Computed values

A B–F defect pair (B_Mg–F_O) in MgO (defect charge 0, Cs point symmetry) was studied in RPBE at r2SCAN's lattice, where its interatomic distance d_B–O from the defect B, averaged over 2 adjacent O atoms equals 1.479 Å and its length of the shortest F–Mg bond at the defect center equals 1.862 Å.